Simulation summary

With ωB97X-D3(BJ), we obtain for gaseous PdI⁺ (triplet, cation of: palladium monoiodide) (remark: a ground state's spin is unsure) a q_Hirshfeld(Pd) of 0.70 e, a q_Hirshfeld(I) of 0.30 e, a Hirshfeld spin density on Pd of 0.97 and a Hirshfeld spin density on I of 1.03.
With ωB97X-D3(BJ), we obtain for gaseous PdO2⁻ (doublet, anion of: palladium dioxide) (remark: a ground state's spin is unsure) a q_Hirshfeld(Pd) of 0.18 e, a minimum Hirshfeld charge on a single O atom of -0.60 e, a maximum O partial atomic charge (Hirshfeld) of -0.58 e, a Hirshfeld spin density on Pd of 0.72, a minimum O atomic spin population (Hirshfeld) of -0.62 and a highest Hirshfeld spin population among the oxygen atoms of 0.91.
With ωB97X-D3(BJ), we obtain for gaseous Pd(CO) (name: carbonylpalladium) a q_Hirshfeld(Pd) of 0.18 e and a Hirshfeld charge on the CO ligand of -0.18 e.
Calculations on gaseous PdI2 (name: palladium diiodide) with ωB97X-D3(BJ) yield a q_Hirshfeld(Pd) of 0.41 e and a q_Hirshfeld per I atom of -0.21 e.
Calculations on gaseous PdH(acac)⁺ (doublet, rearranged, cation of: (acetylacetonato)hydridopalladium) with ωB97X-D3(BJ) yield a q_Hirshfeld(Pd) of 0.62 e and a Hirshfeld spin density on Pd of 0.88.
Calculations on gaseous PdOF (name: fluorooxopalladium) with ωB97X-D3(BJ) yield a q_Hirshfeld(Pd) of 0.74 e, a q_Hirshfeld(O) of -0.27 e, a q_Hirshfeld(F) of -0.46 e, a Hirshfeld spin density on Pd of 1.59, a Hirshfeld spin density on O of 1.28 and a Hirshfeld spin density on F of 0.13.
With ωB97X-D3(BJ), we obtain for gaseous PdCp⁻ (singlet, rearranged, anion of: (cyclopentadienyl)palladium) a q_Hirshfeld(Pd) of -0.01 e.
With ωB97X-D3(BJ), we obtain for gaseous PdH2 (name: palladium dihydride) (remark: a species has a lower, rearranged form) a q_Hirshfeld(Pd) of 0.35 e, a q_Hirshfeld per H atom of -0.18 e, a Hirshfeld spin density on Pd of 1.37 and a Hirshfeld spin population on each H atom of 0.31.
Calculations on gaseous PdH⁻ (singlet, anion of: palladium monohydride) with ωB97X-D3(BJ) yield a q_Hirshfeld(Pd) of -0.60 e and a q_Hirshfeld(H) of -0.40 e.
With ωB97X-D3(BJ), we obtain for gaseous Pd(allyl)(OH)⁻ (doublet, anion of: (allyl)(hydroxo)palladium) a q_Hirshfeld(Pd) of 0.34 e, a Hirshfeld charge on the C3H5 (allyl) ligand of -0.74 e, a q_Hirshfeld(OH) of -0.60 e, a Hirshfeld spin density on Pd of 0.58, a Hirshfeld spin population on the allyl ligand of 0.35 and a Hirshfeld spin population on the hydroxo ligand of 0.07.
With ωB97X-D3(BJ), we obtain for gaseous PdO2 (name: palladium dioxide) (remark: a ground state's spin is unsure) a q_Hirshfeld(Pd) of 0.70 e, a minimum Hirshfeld charge on a single O atom of -0.40 e, a maximum O partial atomic charge (Hirshfeld) of -0.30 e, a Hirshfeld spin density on Pd of 1.40, a minimum O atomic spin population (Hirshfeld) of -0.64 and a highest Hirshfeld spin population among the oxygen atoms of 1.23.
Calculations on gaseous PdF4⁻ (doublet, anion of: palladium tetrafluoride) with ωB97X-D3(BJ) yield a q_Hirshfeld(Pd) of 0.84 e, a minimum Hirshfeld charge on a single F atom of -0.51 e, a maximum F partial atomic charge (Hirshfeld) of -0.41 e, a Hirshfeld spin density on Pd of 0.75, a minimum F atomic spin population (Hirshfeld) of -0.01 and a highest Hirshfeld spin population among the fluorine atoms of 0.13.